orthorhombic NaPN2 in No. 33
functional: DFT (r2SCAN)
enthalpy of formation: -0.79 eV atom⁻¹

hexagonal NeLiBr in No. 186
functional: r²SCAN+D4
enthalpy of formation: -1.06 eV atom⁻¹

cubic Cu3PdNbS4 in No. 215
functional: DFT (PBE)
enthalpy of formation: -0.47 eV atom⁻¹

monoclinic CrAsS4 in No. 13
functional: DFT (PBE)
enthalpy of formation: -0.31 eV atom⁻¹